Computed values

When a C atom (bonded to H and 2 C; one of 4 alike) of intact adsorbed HfCp2Cl2 on hydroxylated (-111) surface of monoclinic ZrO2 with 4.5 bridging OH groups per nm² (coverage 0.75 per nm²) is calculated with r2SCAN ΔSCF on r2SCAN+rVV10 geometries (remark: not checked against measurements; partly dissociated, with a bond stretched by over 18%; at best metastable, as a reacted form is lower; a bond of the surface opens), the core-level C 1s binding-energy shift (relative to C bonded to H, 2 C and Hf in gaseous HfCp2Cl2) is -2.31 eV, the initial-state part of the C 1s shift (relative to C bonded to H, 2 C and Hf in gaseous HfCp2Cl2) is -1.35 eV and the final-state (screening) part of the C 1s shift (relative to C bonded to H, 2 C and Hf in gaseous HfCp2Cl2) is -0.96 eV.

When the reaction Ge-S + NH3 → Ge-NH2 + H-S of one molecule with one Ge-S bond in non-crystalline GeS2 (at one 2.15 Å bond picked for a low transition state, with the attacked Ge bonded to 3 S, and the leaving S to 2 Ge at an angle of 105° to the bond) is calculated with rev-vdW-DF2 on r2SCAN+rVV10 geometries (remark: not checked against measurements; a learned potential made the glass), the energy of the molecular precursor state relative to the gas-phase molecule plus the empty glass is -1.73 eV.

We ran r2SCAN+rVV10 on cation-codoped polar orthorhombic ZrO2 containing Y (6.25% of cation sites) and Mo (3.12% of cation sites) (stress-free, one quasi-random Zr29Y2MoO64 cell, single domain, axis 1 the long one and 3 along the polarization as counted from fluorite) and found that its e33^clamped-ion is 0.65 C m⁻², its internal-strain part of the piezoelectric stress constant e33 is -2.54 C m⁻² and its C33 (clamped-ion) is 419 GPa.

When interstitial O near the interface of SiO2 on Si3N4 (1.5 Å into the amorphous Si3N4 from interface 2, bonded to 3 Si at charge +2, bonded to 2 Si at charge -2) is calculated with TASK (remark: one site in one model; includes a wider rearrangement of the stack; the defect moves or rebonds away from this site; its depth differs with its charge; the same calculation in HSE06 missed its lab check), the defect effective U parameter centered on charge state 0 is 1.44 eV.

We ran ωB97X-D3(BJ) on the product complex of the gas-phase silylation Pt(CH3)2(cod) + Si2Cl6 → Pt(SiCl3)(CH3)(cod) + SiCl3CH3 (singlet; cod: 1,5-cyclooctadiene) and found that its Si–C distance (bond formed in the reaction) is 1.83 Å and its MBO of the Si–C bond that forms in the reaction is 1.20.

When inward diffusion of Cl at the Mo/Si-terminated tetragonal MoSi2(110) surface (1.9 Cl atoms/nm², from its most stable site on the surface to that 2.15 to 4.3 Å deep) is calculated with RPBE on rescaled rev-vdW-DF2 geometries (remark: not checked against measurements; a lower route may have been missed; the saddle leads to a state with a displaced host atom), the overall electronic energy barrier (w/o ZPVE) is 9.79 eV.

We ran r2SCAN+rVV10 on a surface Pt atom (bonded to 9 Pt, and to C of the adsorbate; 1.0 Å below the adsorbate-free surface's top heavy atom; one of 2 alike) beside the adsorbed product of the step Ru(dmbd)(CO)3 → Ru(dmbd)(CO)2* + CO* (dmbd = 2,3-dimethylbutadiene) on (111) surface of platinum with 25% of its fcc hollows occupied by oxygen in a 2×2 superstructure (coverage 0.94 per nm²) (remark: the program warned about the relaxation's electronic state; the product may have lower forms) and found that its shortest Pt–Pt bond is 2.77 Å, its longest Pt–Pt bond length is 2.92 Å and its r(Pt_surf–C_ads) is 2.03 Å.

When gaseous Cu(Me-amd)2⁻ (singlet, rearranged, anion of: bis(N,N'-dimethylacetamidinato)copper) is calculated with ωB97X-D3(BJ), the Hirshfeld atomic charge of Cu is 0.33 e.

When BF3 adsorbed on GaN(0001), with NH2 on three in four of the top Ga atoms and NH3 on the rest (coverage 0.95 per nm², intact) is calculated with ωB97M-V//r2SCAN+rVV10 (remark: not checked against measurements; the slab has an unscreened polarization field), the ΔE_ads (negative means binding) is -1.10 eV.

When volume diffusion of silver in copper is calculated with r²SCAN (remark: this method missed its lab check), the Qd, including any defect formation is 1.80 eV.

We ran r2SCAN+rVV10 on the reaction B-C + CH3OH → B-OCH3 + H-C of one molecule with one B-C bond in H-containing amorphous SiBCN (8 at.% H, simulated as Si28B24N54C8H10) (at one 1.65 Å bond picked for a low transition state, with the attacked B bonded to 2 N and 1 C, and the leaving C to 3 B and 1 Si at angles of 103°, 113° and 117° to the bond, with the molecule beside it, before it reacts) (remark: the glass is a bond-switching model) and found that its interatomic distance from the attacked B center to the leaving-group C is 1.71 Å, its separation between the B under attack and the incoming molecule's O is 1.74 Å, its separation between the incoming molecule's O and the transferred H is 0.98 Å and its C(leaving)–H(transferred) distance is 2.84 Å.

When extra In atom at an interstitial site near the amorphous HfO2/amorphous In3GaZn2O8 interface (0.5 Å into the amorphous HfO2 from interface 1, bonded to 5 O at charge +3, bonded to 5 O + 1 Zn at charge +1) is calculated with HSE06 (remark: one site in one model; the defect moves or rebonds away from this site), the total spin magnetisation in charge state +3 is 0.00 μ_B, the d(In–O), shortest bond of the In atom, q = +3 is 2.042 Å and the intrinsic atomic orbital (IAO) partial charge of In in charge state +3 is 1.14 e.

We ran r²SCAN on Au diffusion via vacancies in IrSi in Pnma, #62 (on Ir's site, paired with a vacancy of Ir, axes b < a < c) and found that its Q_Bader(Au), lowest-energy state is -0.70 e, its magnetic moment of Au in the lowest-energy state is 0 μ_B, its relaxation volume Ω_rel of the lowest-energy state is 0.2 Å^3, its minimum Au-Si distance in the ground state is 2.50 Å and its minimum Au-Ir distance in the ground state is 2.79 Å.

We ran ωB97M-V//ωB97X-D3(BJ) on the protolytic elimination of HCl from MoCl3F + HF to form MoCl2F2 in the gas phase (remark: this method missed its lab check on activation energies) and found that its Δ‡H at 298 K (triplet PES, referenced to separated reactants) is 34.5 kJ mol⁻¹.

We ran LC-ωPBE-D3(BJ)/SMD//B3LYP-D4 on the aqueous-phase reaction between HCl and HfF3(NH2) forming NH3 and HfF3Cl (undissociated molecules at 1 mol/L in pure water, no explicit solvent) (remark: checked against only a few measurements) and found that its ΔG_rxn at 25 °C is -84.2 kJ mol⁻¹.

When Al(CH3CH(CH2)CH3)3 adsorbed on Al-terminated RuAl(100) precovered with 22.3 Ru per nm² (1.61 nm² cell) is calculated with rev-vdW-DF2 (remark: a bond is so stretched that an adsorbate may be little more than its pieces; an adsorbed state may be short-lived; it may split as it lands; the search may have missed a lower arrangement of the layer), the nearest surface Ru distance from adsorbate Al is 2.59 Å, the nearest surface Ru distance from adsorbate C is 2.16 Å, the nearest surface Ru distance from adsorbate H is 1.91 Å, the longest aluminum-carbon bond length in the adsorbate is 2.38 Å, the maximum C-C bond length within the adsorbate is 1.55 Å and the longest carbon-hydrogen bond length in the adsorbate is 1.16 Å.